Calculated properties

Task: estimate the MACE-MPA-0 (machine-learned potential) result for calcium cadmium oxide (Ca4CdO5) [Immm, #71].
Answer: shear modulus (Hill average) 66.21 GPa, Young's modulus (Hill average) 164.5 GPa, highest zone-centre vibration of the computed cell 481.5 cm⁻¹, Poisson's ratio (Hill average) 0.242, longitudinal speed of sound in a polycrystal 6.813 km/s and transverse speed of sound in a polycrystal 3.975 km/s

Q: What does MACE-MPA-0 (machine-learned potential) give for ZrTiSe2S2 [Cmmm, #65]?
A: The shear modulus (Hill average) is 31.23 GPa, the Young's modulus (Hill average) is 82.13 GPa and the highest zone-centre vibration of the computed cell is 326.4 cm⁻¹.

Task: estimate the PET-OMat-S+D3(BJ) (machine-learned potential) result for Bi2SbAsSe3Te3 [Pm, #6].
Answer: shear modulus (Hill average) 19.72 GPa, Young's modulus (Hill average) 50.55 GPa, highest zone-centre vibration of the computed cell 201.0 cm⁻¹ and energy of mixing from Bi2Sb2Se3Te3 and Bi2As2Se3Te3 in the Cm structure 1.598 meV/atom

Q: What does PET-OMat-S (machine-learned potential) give for Co3Pt3Ni2 [R3m]?
A: The shear modulus (Hill average) is 90.72 GPa, the Young's modulus (Hill average) is 235.6 GPa, the elastic constant C11 is 366.3 GPa, the elastic constant C12 is 141.9 GPa, the elastic constant C13 is 106.4 GPa and the elastic constant C33 is 322.5 GPa.

Q: What does MACE-MPA-0 (machine-learned potential) give for intermetallic FeNi6In [P4/mmm, #123]?
A: The shear modulus (Hill average) is 81.85 GPa, the Young's modulus (Hill average) is 212.3 GPa, the elastic constant C11 is 246.7 GPa, the elastic constant C12 is 137.0 GPa, the elastic constant C13 is 140.3 GPa and the elastic constant C33 is 241.5 GPa.

Task: estimate the PET-OMAD-S (machine-learned potential) result for Ti2WSi2Ge4 [C2, #5].
Answer: shear modulus (Hill average) 104.4 GPa, Young's modulus (Hill average) 253.3 GPa, highest zone-centre vibration of the computed cell 350.9 cm⁻¹, energy of mixing from Ti2WGe6 and Ti2WSi6 in the C222 structure 21.18 meV/atom, Poisson's ratio (Hill average) 0.214 and longitudinal speed of sound in a polycrystal 6.032 km/s

Task: estimate the Stillinger-Weber (force field) result for zinc telluride.
Answer: shear modulus (Hill average) 19.98 GPa, Young's modulus (Hill average) 53.04 GPa, elastic constant C11 72.98 GPa, elastic constant C12 40.18 GPa, elastic constant C44 22.81 GPa and Poisson's ratio (Hill average) 0.327
In experiments on ZnTe (F-43m), the shear modulus is 23.5 GPa, the Young's modulus is 61.1 GPa, the C11 is 71.3 GPa (cubic), the C12 is 40.7 GPa (cubic), the C44 is 31.1 GPa (cubic, single crystal, 298 K) and the Poisson's ratio is 0.3.

Task: estimate the PET-OMat-S (machine-learned potential) result for indium aluminum antimonide (In4AlSb5) [R3m, #160].
Answer: shear modulus (Hill average) 17.91 GPa, Young's modulus (Hill average) 46.90 GPa, elastic constant C11 68.85 GPa, elastic constant C12 29.98 GPa, elastic constant C13 23.68 GPa and elastic constant C33 76.71 GPa

Task: estimate the PET-OMat-S (machine-learned potential) result for MoCoSi [F-43m].
Answer: shear modulus (Hill average) 66.28 GPa, Young's modulus (Hill average) 176.8 GPa, elastic constant C11 268.3 GPa, elastic constant C12 131.3 GPa and elastic constant C44 64.82 GPa

Q: What does SevenNet-l3i5 (machine-learned potential) give for Ba3Mg2ZnB3O9F3 [R3, #146]?
A: The shear modulus (Hill average) is 30.22 GPa, the Young's modulus (Hill average) is 80.47 GPa, the highest zone-centre vibration of the computed cell is 1254 cm⁻¹, the energy of mixing from BaZnBO3F and BaMgBO3F in the P-6 structure is -1.873 meV/atom, the Poisson's ratio (Hill average) is 0.331 and the longitudinal speed of sound in a polycrystal is 5.301 km/s.

Task: estimate the MACE-MPA-0+D3(BJ) (machine-learned potential) result for K5NaSb2O8 [P2, #3].
Answer: shear modulus (Hill average) 26.52 GPa, Young's modulus (Hill average) 68.88 GPa, highest zone-centre vibration of the computed cell 648.0 cm⁻¹, Poisson's ratio (Hill average) 0.298, longitudinal speed of sound in a polycrystal 4.922 km/s and transverse speed of sound in a polycrystal 2.638 km/s

Q: What does PET-OMAD-S (machine-learned potential) give for intermetallic Mo6IrCu [P4/mmm, #123] (remark: doubtful: it relaxed to a cell whose proportions differ from the given one's by over 8%)?
A: The shear modulus (Hill average) is 80.09 GPa, the Young's modulus (Hill average) is 217.1 GPa, the elastic constant C11 is 322.7 GPa, the elastic constant C12 is 181.0 GPa, the elastic constant C13 is 236.8 GPa and the elastic constant C33 is 305.8 GPa.